* Ba4Te3Se (Pmmm, no. 47): r2SCAN+rVV10 hole mass (along b) 0.61 m_e, hole mass (along a) 0.72 m_e, hole mass (along c) 0.90 m_e
* LiTl3Np2Te6 (C2/m): r2SCAN+rVV10 hole mass (normal to the ab plane) 0.58 m_e, hole mass (along a) 1.6 m_e, hole mass (along b) 1.6 m_e